the aqueous cleavage of the Si-Si bond of SiF2-Si on an edge of a ten-atom cage cut from silicon and capped with H, as on a (100) face (a cluster model of silicon) by HF with H3O⁺, 3 further explicit waters, etchant at 1 mol/L, its parts already together, associative path; ωB97M-V/SMD//B3LYP-D4 (remark: this method missed its lab check; B3LYP-D4 and ωB97M-V disagree, so the saddle may be misplaced); gas-phase electronic component of the free-energy barrier at 25 °C: 100.6 kJ mol⁻¹; implicit solvation contribution to the free energy barrier at 25 °C: -63.7 kJ mol⁻¹; ZPE correction to the activation free energy at 25 °C: 1.2 kJ mol⁻¹; ΔH_therm contribution to ΔG‡(25 °C): 1.0 kJ mol⁻¹; −TΔS contribution to ΔG‡ at 25 °C: 54.0 kJ mol⁻¹
the aqueous cleavage of the Si-O bond of Si(OH)3-OHf(OH)3 (a cluster model of a silicate of Hf) by HF2⁻, 3 further explicit waters, etchant at 1 mol/L, associative path; ωB97M-V/SMD//B3LYP-D4 (remark: this method missed its lab check; the metal has fewer neighbors than in many solids, so may react far more easily than its film; the metal may hold too few waters; forms with a further bridge, which can be much lower, were left out); gas-phase electronic component of the free-energy barrier at 25 °C: 85.1 kJ mol⁻¹; implicit solvation contribution to the free energy barrier at 25 °C: -27.3 kJ mol⁻¹; ZPE correction to the activation free energy at 25 °C: -4.1 kJ mol⁻¹; ΔH_therm contribution to ΔG‡(25 °C): -1.3 kJ mol⁻¹; −TΔS contribution to ΔG‡ at 25 °C: 3.7 kJ mol⁻¹
Si-Si bond breaking in Si(OH)2-Si by H2O with H3PO4 assistance, edge site, ten-atom Si cage with H termination, (100)-face cluster model, aqueous, 1 M etchant, 3 more waters treated explicitly, associative channel; ωB97M-V/SMD//B3LYP-D4 (remark: this method missed its lab check); gas-phase electronic component of the free-energy barrier at 25 °C: 21.3 kJ mol⁻¹; implicit solvation contribution to the free energy barrier at 25 °C: 3.3 kJ mol⁻¹; ZPE correction to the activation free energy at 25 °C: -0.3 kJ mol⁻¹; ΔH_therm contribution to ΔG‡(25 °C): -3.2 kJ mol⁻¹; −TΔS contribution to ΔG‡ at 25 °C: 65.0 kJ mol⁻¹
the aqueous cleavage of the Si-N bond of Si(NHSiH3)(NH2)2-NHSiH3 (a cluster model of silicon nitride) by H2PO4⁻, 3 further explicit waters, etchant at 1 mol/L, associative path; ωB97M-V/SMD//B3LYP-D4 (remark: this method missed its lab check; ωB97M-V's Si-N barriers are far below those from measured etch rates); gas-phase electronic component of the free-energy barrier at 25 °C: -46.0 kJ mol⁻¹; implicit solvation contribution to the free energy barrier at 25 °C: 5.2 kJ mol⁻¹; ZPE correction to the activation free energy at 25 °C: 16.9 kJ mol⁻¹; ΔH_therm contribution to ΔG‡(25 °C): -1.4 kJ mol⁻¹; −TΔS contribution to ΔG‡ at 25 °C: 57.9 kJ mol⁻¹
acid hydrolysis of the Si–N bond in the silicon nitride cluster model Si(NH2)2(OH)-NHSiH3 by H3O⁺ in aqueous solution, 1 explicit waters beyond the reactants, c(etchant) = 1 mol/L, associative; ωB97M-V/SMD//B3LYP-D4 (remark: this method missed its lab check; probably overstates the barrier, as another protonated group would leave first; with so few waters the barrier may be far off; ωB97M-V's Si-N barriers are far below those from measured etch rates); gas-phase electronic component of the free-energy barrier at 25 °C: 164.1 kJ mol⁻¹; implicit solvation contribution to the free energy barrier at 25 °C: -66.2 kJ mol⁻¹; ZPE correction to the activation free energy at 25 °C: -7.4 kJ mol⁻¹; ΔH_therm contribution to ΔG‡(25 °C): -7.3 kJ mol⁻¹; −TΔS contribution to ΔG‡ at 25 °C: 16.6 kJ mol⁻¹
the aqueous cleavage of the Si-O bond of Si(OH)3-OH by OH⁻ with N(CH3)4⁺, 3 further explicit waters, etchant at 1 mol/L, its parts already together, associative path; ωB97M-V/SMD//B3LYP-D4 (remark: this method missed its lab check); gas-phase electronic component of the free-energy barrier at 25 °C: 58.9 kJ mol⁻¹; implicit solvation contribution to the free energy barrier at 25 °C: -9.1 kJ mol⁻¹; ZPE correction to the activation free energy at 25 °C: -1.6 kJ mol⁻¹; ΔH_therm contribution to ΔG‡(25 °C): -2.5 kJ mol⁻¹; −TΔS contribution to ΔG‡ at 25 °C: 3.9 kJ mol⁻¹
the aqueous cleavage of the Si-H bond of Si(SiH3)3-H (a cluster model of silicon) by HF2⁻, 6 further explicit waters, etchant at 1 mol/L, associative path; ωB97M-V/SMD//B3LYP-D4 (remark: this method missed its lab check); gas-phase electronic component of the free-energy barrier at 25 °C: 80.2 kJ mol⁻¹; implicit solvation contribution to the free energy barrier at 25 °C: -10.7 kJ mol⁻¹; ZPE correction to the activation free energy at 25 °C: -11.0 kJ mol⁻¹; ΔH_therm contribution to ΔG‡(25 °C): 6.7 kJ mol⁻¹; −TΔS contribution to ΔG‡ at 25 °C: 39.3 kJ mol⁻¹
aqueous Si–N hydrolysis of the Si(NH2)2(OH)-NHSiH3 cluster model of SiN_x with water as the attacking species, 2 additional explicit water molecules, pure water, associative mechanism; ωB97M-V/SMD//B3LYP-D4 (remark: this method missed its lab check; ωB97M-V's Si-N barriers are far below those from measured etch rates); gas-phase electronic component of the free-energy barrier at 25 °C: 49.5 kJ mol⁻¹; implicit solvation contribution to the free energy barrier at 25 °C: -39.8 kJ mol⁻¹; ZPE correction to the activation free energy at 25 °C: 6.8 kJ mol⁻¹; ΔH_therm contribution to ΔG‡(25 °C): -6.1 kJ mol⁻¹; −TΔS contribution to ΔG‡ at 25 °C: 54.2 kJ mol⁻¹
the aqueous cleavage of the Si-O bond of Si(OH)2F-OSi(OH)3 (a cluster model of SiO2) by HF, 1 further explicit water, etchant at 1 mol/L, associative path; ωB97M-V/SMD//B3LYP-D4 (remark: this method missed its lab check); gas-phase electronic component of the free-energy barrier at 25 °C: -4.3 kJ mol⁻¹; implicit solvation contribution to the free energy barrier at 25 °C: -0.5 kJ mol⁻¹; ZPE correction to the activation free energy at 25 °C: 10.3 kJ mol⁻¹; ΔH_therm contribution to ΔG‡(25 °C): -4.9 kJ mol⁻¹; −TΔS contribution to ΔG‡ at 25 °C: 54.2 kJ mol⁻¹
Hf-N cleavage by F⁻(aq) in Hf(OH)3-NHHf(OH)3 (oxidized Hf nitride surface, cluster model), microsolvated by 3 extra waters, 1 mol/L etchant, metal binds the entering ligand first; ωB97M-V/SMD//B3LYP-D4 (remark: this method missed its lab check; the metal has fewer neighbors than in many solids, so may react far more easily than its film; the metal may hold too few waters; ωB97M-V's barriers on metals are below measured ones; forms with a further bridge, which can be much lower, were left out); gas-phase electronic component of the free-energy barrier at 25 °C: 64.0 kJ mol⁻¹; implicit solvation contribution to the free energy barrier at 25 °C: 1.5 kJ mol⁻¹; ZPE correction to the activation free energy at 25 °C: -2.6 kJ mol⁻¹; ΔH_therm contribution to ΔG‡(25 °C): -0.2 kJ mol⁻¹; −TΔS contribution to ΔG‡ at 25 °C: -0.4 kJ mol⁻¹
the aqueous cleavage of the Si-N bond of Si(CH3)(NH2)2-NHSiH3 (a cluster model of SiCN) by H3PO4 with H3O⁺, 3 further explicit waters, etchant at 1 mol/L, its parts already together, associative path; ωB97M-V/SMD//B3LYP-D4 (remark: this method missed its lab check; probably overstates the barrier, as another protonated group would leave first; ωB97M-V's Si-N barriers are far below those from measured etch rates); gas-phase electronic component of the free-energy barrier at 25 °C: 160.0 kJ mol⁻¹; implicit solvation contribution to the free energy barrier at 25 °C: -109.0 kJ mol⁻¹; ZPE correction to the activation free energy at 25 °C: -4.9 kJ mol⁻¹; ΔH_therm contribution to ΔG‡(25 °C): -0.2 kJ mol⁻¹; −TΔS contribution to ΔG‡ at 25 °C: -0.7 kJ mol⁻¹
the aqueous cleavage of the Si-Si bond of Si(SiH3)(OH)2-SiH3 (a cluster model of silicon) by HF2⁻, 4 further explicit waters, etchant at 1 mol/L, associative path; ωB97M-V/SMD//B3LYP-D4 (remark: this method missed its lab check); gas-phase electronic component of the free-energy barrier at 25 °C: -87.7 kJ mol⁻¹; implicit solvation contribution to the free energy barrier at 25 °C: 76.0 kJ mol⁻¹; ZPE correction to the activation free energy at 25 °C: 5.9 kJ mol⁻¹; ΔH_therm contribution to ΔG‡(25 °C): -1.6 kJ mol⁻¹; −TΔS contribution to ΔG‡ at 25 °C: 55.5 kJ mol⁻¹
neutral aqueous hydrolysis of Si(OH)3–Ge(SiH3)3 (a cluster mimicking SiGe) at the Si–Ge bond, 3 additional explicit water molecules, pure water, associative mechanism; ωB97M-V/SMD//B3LYP-D4 (remark: this method missed its lab check; ωB97M-V's barriers for Ge and SiGe are far above those from measured etch rates); gas-phase electronic component of the free-energy barrier at 25 °C: -5.2 kJ mol⁻¹; implicit solvation contribution to the free energy barrier at 25 °C: 12.1 kJ mol⁻¹; ZPE correction to the activation free energy at 25 °C: 6.3 kJ mol⁻¹; ΔH_therm contribution to ΔG‡(25 °C): -5.3 kJ mol⁻¹; −TΔS contribution to ΔG‡ at 25 °C: 56.7 kJ mol⁻¹